According to PET-MAD-S 1.6 (machine-learned potential), CsH₂I₄K (space group I422, #97) has a volume of 38.9 Å³/atom.